DFT results

At the DFT (PBEsol) level, monoclinic Al1 As3 B1 Ga1 [Cm, No. 8] shows a m_h* (harmonic average over directions) of 0.172 m₀, a G_VRH of 54.77 GPa, an isotropic Young's modulus in the Voigt–Reuss–Hill (VRH) scheme of 135.5 GPa, a Poisson's ratio (Voigt–Reuss–Hill average) of 0.237 and an estimated Vickers hardness (empirical correlation) of 8.270 GPa.
In experiments on Bi2Te3 (R-3m), the hole mass is 0.2 m_e (300 K). At the rVV10 level, alpha-Bi2Te3 (remark: doubtful: the gap is so narrow that the bands may be inverted) shows a m_h* (harmonic average over directions) of 0.088 m₀.
According to r2SCAN+D3(BJ), monoclinic In1 S1 Se1 [P21/c, No. 14] (remark: doubtful) has a m_h* (harmonic average over directions) of 1.008 m₀.
According to DFT (PBEsol), monoclinic Al8 As1 Ga2 P4 Sb5 [C2, No. 5] (+2% (001) biaxial strain, out-of-plane dimension fixed) has a m_h* (harmonic average over directions) of 0.178 m₀, a total energy per atom referenced to zero strain of 8.558 meV atom⁻¹ and an average in-plane stress (tensile positive) of 2.704 GPa.
According to r2SCAN+rVV10, YClAt2 [R3m] has a m_h* (harmonic average over directions) of 0.497 m₀.
At the DFT (PBEsol) level, Mg2SiO4 [P-3m1] (-2.4% biaxial strain in the (0001) plane, other dimensions held) shows a m_h* (harmonic average over directions) of 3.309 m₀ and an average in-plane stress (tensile positive) of -7.079 GPa.
At the DFT-LDA level, trigonal Cd2 Hg1 Mg1 Te4 [P3m1, No. 156] shows a m_h* (harmonic average over directions) of 0.130 m₀.
According to optB88-vdW, Ge3STe2 [Cm] (remark: doubtful) has a m_h* (harmonic average over directions) of 0.311 m₀.
At the mBEEF level, triclinic C8H12S4 [P-1, No. 2] (under an applied pressure of 3 GPa) (remark: doubtful) shows a m_h* (harmonic average over directions) of 2.420 m₀.
According to DFT (PBEsol), tetragonal Br2 I2 Rb2 Sn1 [I4/mmm, No. 139] (lattice parameters set to Rb2GeBr2I2 values) has a m_h* (harmonic average over directions) of 0.050 m₀, a G_VRH of 6.30 GPa, an isotropic Young's modulus in the Voigt–Reuss–Hill (VRH) scheme of 17.44 GPa, a C11 of 68.39 GPa and a C12 of 10.85 GPa.
According to r2SCAN meta-GGA, CdPb5S2Se4 [P1] (on the lattice of CdHg5S2Se4) has a m_h* (harmonic average over directions) of 0.685 m₀.
According to mBEEF, triclinic C30H12O4 [P-1, No. 2] (remark: doubtful) has a m_h* (harmonic average over directions) of 2.161 m₀.
According to DFT (PBEsol), monoclinic Ag5 K7 O16 Sb4 [P2, No. 3] (remark: doubtful) has a m_h* (harmonic average over directions) of 2.094 m₀.
According to DFT (PBEsol), monoclinic Ba1 La1 Ni1 O6 Sb1 [Cm, No. 8] (lattice parameters set to BaLaNiBiO6 values) (remark: doubtful) has a m_h* (harmonic average over directions) of 1.431 m₀.
At the rev-vdW-DF2 level, monoclinic N1 Sb1 Se1 [P21/c, No. 14] (under biaxial strain of -1% in the (001) plane) shows a m_h* (harmonic average over directions) of 0.260 m₀, a total energy per atom referenced to zero strain of 0.502 meV atom⁻¹ and an average in-plane stress (tensile positive) of -0.099 GPa.
According to DFT (PBEsol), CaNbVO6 [P-1] (P-1 order with 67% unlike pairs) (remark: doubtful) has a m_h* (harmonic average over directions) of 2.704 m₀.
At the AM05 level, rhombohedral La2 Mg3 O6 [R3m, No. 160] shows a m_h* (harmonic average over directions) of 2.622 m₀.
According to rVV10, C2H6Zn [P21/c] (remark: doubtful) has a m_h* (harmonic average over directions) of 1.974 m₀.
At the rev-vdW-DF2 level, In7GaSe4S4 [P3m1] (-1.5% uniaxial strain along [0001]) shows a m_h* (harmonic average over directions) of 0.151 m₀, a total energy per atom referenced to zero strain of 0.726 meV atom⁻¹ and a tension-positive uniaxial stress of -0.530 GPa.
According to r2SCAN meta-GGA, KTaO3 [Pm-3m] (remark: doubtful) has a m_h* (harmonic average over directions) of 1.479 m₀.
At the TASK level, rhombohedral Ag1 Se2 Y1 [R-3m, No. 166] (lattice parameters set to ScAgSe2 values) shows a m_h* (harmonic average over directions) of 0.309 m₀.
According to DFT (PBEsol), monoclinic Pb5 Se6 Zn1 [C2/m, No. 12] (remark: doubtful) has a m_h* (harmonic average over directions) of 0.265 m₀.
Experiment gives Cd1 Te1 (zincblende, F-43m) a hole mass of 0.63 m_e (300 K). According to mTASK, rhombohedral Cd1 Te1 [R-3m, No. 166] has a m_h* (harmonic average over directions) of 0.494 m₀.
According to r2SCAN+D3(BJ), C14H8S2 [P21/c] (at 2 GPa) has a m_h* (harmonic average over directions) of 1.862 m₀.